Computed values

- ZrIr2Ga (#139): SevenNet-l3i5 (machine-learned potential) highest zone-center phonon frequency of the computed cell 244.9 1/cm
- KNaSiF6 (P312): MS1 calculated E_gap 7.67 eV
- LaCr2Si2C (#123), +0.5% uniaxial strain along [001]: PBEsol+DMFT max. long-lived d moment (PM state) 0.621 μB, maximum instantaneous local moment of a d shell 1.992 μB, quasiparticle mass enhancement 1/Z 1.635
- ScTi3Ag4 (#107), on the lattice of Zr3ScAg4: r2SCAN+SOC calculated E_gap 0.00 eV
- YTi2N3 (#139), at 6 GPa: HSE06 cell volume per atom 10.8 Å³ per atom
- geikielite (MgTiO3) (R-3): DD-r2SCANH calculated minimum vertical band gap 5.986 eV; vs measured: band gap 3.7 eV (298 K)
- NaKTe (#216): r²SCAN mass per unit volume 2.671 g/cm^3, mean distance to the closest neighbouring atom 3.371 Å, a 7.784 Å, average K-site bond length (4 nearest neighbors) 3.371 Å
- Hf8Ir2AgAu (#139): HSEsol cell volume per atom 19.2 Å³ per atom
- MgCdSe2 (#160): HSE06 cell volume per atom 27.6 Å³ per atom
- NiNbP2 (#194), on the lattice of NiMoP2: HISS electronic DOS in a window of about ±0.2 eV centered on the Fermi energy 0.263 states/eV per atom
- MoGaAs (P4/nmm): HSE12s electronic DOS in a window of about ±0.2 eV centered on the Fermi energy 0.060 states/eV per atom
- Lu2ScBiO6 (#146): PBEsol lowest ω_opt(Γ) (< 0 if imaginary) 100.5 1/cm, mean electronic dielectric constant ε∞ 5.264, directionally averaged long-wavelength refractive index 2.294, ne − no -0.054
- Cd4S3Se (#160): r²SCAN (remark: doubtful) κL,c(300 K) 6.817 W m-1 K-1
- Hf4AuSnN2 (#187): r²SCAN cell volume per atom 16.2 Å³ per atom
- Cs2RbAsF6 (#225), +1.6% uniaxial strain along [110]: HSE06 calculated minimum vertical band gap 5.829 eV, E_strain 0.388 meV/atom, uniaxial stress (tension positive) 0.359 GPa
- MgScCu2 (#123): PET-OMat-S (machine-learned potential) elastic constant C44 44.82 GPa, isotropic Poisson ratio (VRH) 0.289, aggregate compressional wave velocity VP 4.908 km s⁻¹, transverse sound velocity vt of the polycrystalline aggregate 2.675 km s⁻¹, θD from the mean sound velocity 348.4 K